compound, space group, system, theory, remark, energy difference ΔE with respect to the P3m1 arrangement having 25% dissimilar-atom pairs [meV/atom]
SnSiC2, P3m1, P3m1 order with 38% unlike pairs, PBE, -, -6.854
CdZnS2, P3m1, P3m1 order with 38% unlike pairs, LDA, -, 0.317
ordered ZnS₀.₅Te₀.₅, P3m1, "P3m1 chemical order, 12% hetero-pairs", PBEsol+U, doubtful: it includes the strain energy of another functional's geometry, -1.272
HgZnSe2, P3m1, P3m1 order with 38% unlike pairs, PBE, -, -0.765
ordered Ga₀.₅Al₀.₅N, P3m1, "P3m1 chemical order, 12% hetero-pairs", SCAN, doubtful: it includes the strain energy of another functional's geometry, -0.058
HfSSe, P-3m1, P-3m1 order with 12% unlike pairs, PBE+D3(BJ), -, -0.279
TaSiC₂, P6₃mc, "P3m1 chemical order, 50% hetero-pairs", r²SCAN, doubtful: it includes the strain energy of another functional's geometry, 97.04